compound & space group & case & theory & specific surface energy [J m⁻²] \\
\hline
Sc9Ti2Ta2C11 & P-1 & (-122) surface & r²SCAN & 1.53 \\